Simulation summary

Task: estimate the r²SCAN result for Sn3Cd2O8 (space group No. 12).
Answer: atomic volume 13.7 A^3/atom

Q: What does r²SCAN give for Bi4SrBaO12 (space group No. 12) (-0.8% biaxial strain parallel to (001))?
A: The computed energy band gap is 1.77 eV.

Q: What does HSE06+D3 give for LaFCl2 (space group No. 160)?
A: The atomic volume is 24.5 A^3/atom.

Task: estimate the MACE-MPA-0 (machine-learned potential) result for Pb5Ba (space group No. 191).
Answer: bulk elastic modulus 29 GPa

Task: estimate the GGA-PBEsol result for double perovskite TaAlSr2O6 (space group No. 225) (+1.5% biaxial strain parallel to (110)).
Answer: optical absorption threshold at 10 per micron 4.320 eV, optical reflectivity at a wavelength of 589 nm 14.90 %, index of refraction at 589 nm 2.258, extinction coefficient κ (λ = 589 nm) 0.000 and index of refraction at 193 nm 2.005

Task: estimate the PET-OMat-S (machine-learned potential) result for La4PtCu2Pd (space group Pmm2).
Answer: E_f -0.60 eV/atom

Task: estimate the HSE06 result for Al3Ga3Sb2PAs3 (space group No. 8) (remark: doubtful).
Answer: electron effective mass m* 0.24 mₑ

Task: estimate the r²SCAN result for Mo3Nb5 (space group No. 123) (under 10 GPa pressure).
Answer: cell parameter a 3.188 Å, c 12.81 Å, calculated density 9.599 g cm⁻³, ⟨dNN⟩ 2.739 Å, shortest Nb–neighbor distance in the first coordination shell 2.730 Å and maximum first-shell bond length around niobium 3.267 Å

Task: estimate the PET-MAD-S 1.6 (machine-learned potential) result for AgBaBr6 (space group No. 12).
Answer: atomic volume 32.1 A^3/atom

Q: What does LDA give for C20H14N2 (space group No. 2) (under 1 GPa pressure)?
A: The computed energy band gap is 1.94 eV.

Task: estimate the GGA-PBEsol result for MoVHf4N4 (space group No. 8).
Answer: electronic density of states near the Fermi level (within about 0.2 eV) 0.405 states/eV per atom

Task: estimate the LDA result for In4Te2SeS (space group R3m).
Answer: E_f -0.38 eV/atom

Q: What does r²SCAN give for Hf5Os4Co (space group P4/mmm)?
A: The electronic density of states near the Fermi level (within about 0.2 eV) is 0.317 states/eV per atom.

Q: What does r2SCAN+rVV10 give for CoC4N2H4F2 (space group No. 65) (remark: not the ground state)?
A: The net spin moment is 0.23 Bohr magnetons per atom.

Q: What does AM05 give for MoBaSe3 (space group No. 194) (under 4 GPa pressure)?
A: The net spin moment is 0.25 Bohr magnetons per atom.

Task: estimate the r²SCAN result for Pb2Zn2KRb3 (space group No. 6) (-0.75% biaxial strain parallel to (001)).
Answer: computed min. direct gap 0.674 eV

Task: estimate the r²SCAN result for CoMo3V4 (space group No. 123).
Answer: atomic volume 13.8 A^3/atom

Task: estimate the vdW-DF3-opt2 result for Au2CdZn (space group I4/mmm) (remark: doubtful: it includes the strain energy of another functional's geometry).
Answer: E_f -0.15 eV/atom

Task: estimate the HSE06 result for Hg2CdS2Se (space group No. 36) (under 4.5 GPa pressure).
Answer: atomic volume 25.2 A^3/atom

Q: What does r²SCAN give for PbZn4SSe4 (space group R3m)?
A: The calculated density is 6.756 g cm⁻³, the ⟨dNN⟩ is 2.672 Å, the cell parameter a is 3.817 Å, the c is 47.72 Å and the mean distance between the zinc site and the 6 closest atoms is 2.651 Å.

Q: What does HSE06 give for Rb2TeSeS4 (space group P1) (+1.2% uniaxial strain along [001])?
A: The maximum first-shell bond length around tellurium is 2.850 Å and the mean ε_trans is -0.400 %.

Task: estimate the PET-OMAD-S (machine-learned potential) result for Mo5Ta3 (space group No. 123) (remark: without LO-TO splitting).
Answer: maximum zone-center phonon frequency (no LO-TO splitting) 265 cm⁻¹

Q: What does r²SCAN give for Ti2BiNaO6 (space group No. 146) (-1.2% biaxial strain parallel to (0001))?
A: The harmonic mean of the directional hole effective masses is 2.259 mₑ, the strain energy is 3.865 meV per atom and the average in-plane stress (tensile positive) is -4.196 GPa.

Task: estimate the r²SCAN result for In3Ga2P2Bi3 (space group R3m) (on the lattice of In3Ga2P2Sb3).
Answer: ⟨dNN⟩ 2.607 Å and mean distance between the bismuth site and the 4 closest atoms 2.743 Å